First-principles data

compound  symmetry  theory  remark  result
In2Te5  C2/m  r2SCAN+D3(BJ)  doubtful  orientationally averaged effective hole mass (harmonic average) 0.305 mₑ
LaH2I  P-3m1  MS-PBEl  -  orientationally averaged effective hole mass (harmonic average) 2.119 mₑ
ordered PbS$_{0.75}$Se$_{0.25}$  P2$_1$/m, no. 11  MS0  doubtful  orientationally averaged effective hole mass (harmonic average) 0.134 mₑ
ordered Ba$_{0.75}$Ca$_{0.25}$O  Pm$\bar{3}$m, no. 221  DFT-PBEsol  -  orientationally averaged effective hole mass (harmonic average) 0.868 mₑ; G$_H$ 42.31 GPa; Young's modulus (Voigt–Reuss–Hill average) 108.5 GPa; C$_{11}$ 147.2 GPa; C$_{12}$ 51.12 GPa; C$_{44}$ 38.89 GPa
ClH$_2$Y  P6/mmm, no. 191  DFT (r2SCAN)  doubtful  orientationally averaged effective hole mass (harmonic average) 0.125 mₑ
Al$_3$As$_5$BGa  Imm2, no. 44  DFT-PBEsol  -  orientationally averaged effective hole mass (harmonic average) 0.206 mₑ; G$_H$ 45.43 GPa; Young's modulus (Voigt–Reuss–Hill average) 114.5 GPa; Poisson's ratio (Hill) 0.260; theoretical Vickers hardness (H$_v$, empirical model) 6.860 GPa
Br$_2$K$_2$ORb$_2$  I4/mmm, no. 139  DFT-PBEsol  doubtful  orientationally averaged effective hole mass (harmonic average) 1.488 mₑ
AgS$_2$Y  P2/m, no. 10  DFT-PBEsol  -  orientationally averaged effective hole mass (harmonic average) 0.413 mₑ; G$_H$ 22.99 GPa; Young's modulus (Voigt–Reuss–Hill average) 61.39 GPa; Poisson's ratio (Hill) 0.335; longitudinal wave speed c$_L$ in a polycrystal 4.368 km s⁻¹
ClLaO$_2$Pb  P2$_1$/m, no. 11  mTASK  -  orientationally averaged effective hole mass (harmonic average) 1.828 mₑ
ordered Al$_{0.5}$In$_{0.5}$VO$_4$  C2/m, no. 12  revTPSS  doubtful  orientationally averaged effective hole mass (harmonic average) 1.970 mₑ
RbK2OCl  P4/mbm  DFT (r2SCAN)  -  orientationally averaged effective hole mass (harmonic average) 1.244 mₑ; G$_H$ 11.65 GPa; Young's modulus (Voigt–Reuss–Hill average) 29.58 GPa; C$_{11}$ 32.67 GPa; C$_{12}$ 14.89 GPa; C$_{13}$ 12.21 GPa
AlNaSe$_2$  I$\bar{4}$2d, no. 122  EV93  -  orientationally averaged effective hole mass (harmonic average) 0.701 mₑ